Simulation summary

Formula & Space group & Method & Result \\
\hline
C$_7$H$_{12}$O$_4$ & C2 & r2SCAN+rVV10 & convex hull distance ΔE$_{hull}$ 162 meV atom⁻¹; cohesive energy E$_c$ 4.51 eV atom⁻¹; theoretical density 1.41 g cm⁻³ \\
IrGe & P63/mmc & r²SCAN & number of electrons in occupied 5d states per Ir atom 8.1; normalized first moment of the occupied Ir 5d projected density of states about E$_F$ -3.06 eV; number of electrons in occupied 4s states per Ge atom 1.4; normalized first moment of the occupied Ge 4s projected density of states about E$_F$ -9.49 eV; number of electrons in occupied 4p states per Ge atom 2.6; normalized first moment of the occupied Ge 4p projected density of states about E$_F$ -4.35 eV \\
CaCu2F9 & P321 & r²SCAN & B$_0$ 31 GPa \\
BaAg2Zn3 & P6/mmm & r²SCAN & energy width ΔE of the hyperbolic window 0.00 eV; mean imaginary part of the interband dielectric function from 800 to 2500 nm 36 \\